{"compound": "PtZnSeTe", "space_group": "P4/mmm", "system": "+2.4% axial strain in the [110] direction", "method": "DFT (PBEsol)", "volume per atom [Å³/atom]": 20.1}
{"compound": "Au2CoGaF7", "space_group": "Imma", "method": "PBE+U", "maximum site-projected spin moment [Bohr magnetons]": 2.810}
{"compound": "SnSe2", "system": "isolated sheet, at the lattice parameters of SnS2", "method": "HSE06 hybrid DFT", "calculated min. direct gap [eV]": 1.780}
{"compound": "LiPb", "space_group": "P4/mmm", "method": "PET-MAD-S 1.6 (machine-learned potential)", "VRH shear modulus G [GPa]": 10.30, "modulus of elasticity (Hill average) [GPa]": 28.18, "c11 [GPa]": 47.18, "c12 [GPa]": 29.65, "c13 [GPa]": 29.61, "c33 [GPa]": 47.62}